{"compound": "In2TeSe", "space_group": "Fmmm", "system": "-1.5% biaxial strain in the (010) plane", "method": "r2SCAN meta-GGA", "lattice parameter along the a axis [Å]": 6.943, "b [Å]": 11.70, "lattice parameter c [Å]": 12.03, "D_calc [g/cm^3]": 5.931, "mean distance to the closest neighbouring atom [Å]": 2.883, "shortest Se–neighbor distance in the first coordination shell [Å]": 2.622}
{"compound": "Sr₃SiSe", "space_group": "Imma", "method": "r2SCAN meta-GGA", "ΔHf [eV atom⁻¹]": -1.0}